{"compound": "orthorhombic BaMgTe2", "space_group": "#43", "method": "HSE06", "magnetic moment [μB/atom]": 0.0}